First-principles data

## LiCu$_2$AgO$_4$ in Pmm2
HSE results
remark: doubtful: it includes the strain energy of another functional's geometry
mixing enthalpy with respect to Pmmm Cu$_3$AgO$_4$ and Pmmm Li$_3$AgO$_4$: -69.21 meV/atom